First-principles data

According to r2SCAN+rVV10, HgIn₂Ga₂Cl₆ (P-1) has a Vzz(Hg) of -3.02 ×10²¹ V/m², an EFG asymmetry parameter η at the Hg site of 0.81, a magnitude of the Hg quadrupole coupling constant of 28.3 MHz and a highest nuclear quadrupole resonance frequency of mercury of 15.6 MHz. At the r²SCAN level, La₂Rh₄IrB₄ (Fmmm) shows a Vzz(Ir) of 20.2 ×10²¹ V/m² and an EFG asymmetry parameter η at the Ir site of 0.91. According to r²SCAN, Y3RhIr2In2Ge (Amm2) has a Vzz(Ir) of 32.9 ×10²¹ V/m², an EFG asymmetry parameter η at the Ir site of 0.37, a magnitude of the Ir quadrupole coupling constant of 649 MHz and a highest nuclear quadrupole resonance frequency of iridium of 332 MHz. According to r²SCAN, Sc₃NiIr₂ (P4/mmm) has a Vzz(Ir) of 8.49 ×10²¹ V/m² and an EFG asymmetry parameter η at the Ir site of 0.00. At the r2SCAN+rVV10 level, BaLa₂P (R3m) shows a Vzz(Ba) of -2.79 ×10²¹ V/m², an EFG asymmetry parameter η at the Ba site of 0.00, a magnitude of the Ba quadrupole coupling constant of 15.9 MHz, a highest nuclear quadrupole resonance frequency of barium of 7.97 MHz, a Vzz(P) of 0.62 ×10²¹ V/m² and an EFG asymmetry parameter η at the P site of 0.00. According to r²SCAN, Y₁₁Ir₄Zn₉ (Cmmm) has a Vzz(Ir) of 19.3 ×10²¹ V/m², an EFG asymmetry parameter η at the Ir site of 0.62, a magnitude of the Ir quadrupole coupling constant of 381 MHz and a highest nuclear quadrupole resonance frequency of iridium of 202 MHz. According to r²SCAN, CaIr4B4 (P42/n) has a Vzz(Ir) of 12.9 ×10²¹ V/m² and an EFG asymmetry parameter η at the Ir site of 0.70. At the r²SCAN level, Y₃PtZn₃Ge₂ (P-62m) shows a Vzz(Pt) of 3.95 ×10²¹ V/m² and an EFG asymmetry parameter η at the Pt site of 0.00. According to r²SCAN, Y2Cu3AuAl4 (P-4m2) has a Vzz(Au) of -11.6 ×10²¹ V/m², an EFG asymmetry parameter η at the Au site of 0.00, a magnitude of the Au quadrupole coupling constant of 153 MHz and a highest nuclear quadrupole resonance frequency of gold of 76.7 MHz. At the r²SCAN level, Y₁₁Mg₉Co₄ (Cmmm) shows a Vzz(Co) of 1.84 ×10²¹ V/m², an EFG asymmetry parameter η at the Co site of 0.45, a magnitude of the Co quadrupole coupling constant of 18.7 MHz and a highest nuclear quadrupole resonance frequency of cobalt of 3.93 MHz. At the r²SCAN level, TiRuIr2 (P4/mmm) shows a Vzz(Ru) of 0.85 ×10²¹ V/m². According to r²SCAN, Hf₂AuAl₃ (Fmmm) has a Vzz(Au) of 2.34 ×10²¹ V/m², an EFG asymmetry parameter η at the Au site of 0.01, a magnitude of the Au quadrupole coupling constant of 31.0 MHz and a highest nuclear quadrupole resonance frequency of gold of 15.5 MHz.